Formula & Space group & Functional & Formation enthalpy [eV/atom] \\
\hline
tetragonal AlCrHf$_2$ & P4/mmm & r2SCAN meta-GGA & -0.14 \\
tetragonal Hf$_2$MgSc$_3$ & P4/mmm & r2SCAN meta-GGA & 0.02 \\
orthorhombic CrV$_{12}$Ge$_3$ & Pmmm & r2SCAN meta-GGA & -0.29 \\
tetragonal Ir$_6$TaHf & P4/mmm & r2SCAN meta-GGA & -0.81 \\
orthorhombic Al$_3$AuHf$_2$ & Fmmm & r2SCAN meta-GGA & -0.52 \\
cubic Al$_{16}$Zn$_{13}$ & I$\bar{4}$3m & r2SCAN meta-GGA & 0.10 \\
hexagonal TbCsTe$_2$ & P6$_3$/mmc & r2SCAN+rVV10 & -1.67 \\
orthorhombic NbTl$_2$CsSe$_4$ & I222 & r2SCAN+rVV10 & -0.85 \\
orthorhombic IrTlNa$_2$F$_8$ & Cmmm & r2SCAN meta-GGA & -2.21 \\
trigonal InCu$_2$GdO$_4$ & P$\bar{3}$m1 & r2SCAN meta-GGA & -1.88 \\
CaLa2VO6 & R-3 & r2SCAN+U & -3.35 \\
triclinic WNa$_4$O$_2$N$_2$ & P$\bar{1}$ & r2SCAN meta-GGA & -1.30 \\
tetragonal InPd$_{14}$Te & P4/mmm & r2SCAN meta-GGA & -0.19 \\
cubic IrK$_2$Br$_6$ & Fm$\bar{3}$m & r2SCAN+rVV10 & -1.08 \\
monoclinic TiMnLaCaO$_6$ & Pc & r2SCAN+U & -3.21 \\
hexagonal Zn$_3$RhNi$_2$Zr$_3$ & P$\bar{6}$2m & r2SCAN meta-GGA & -0.51 \\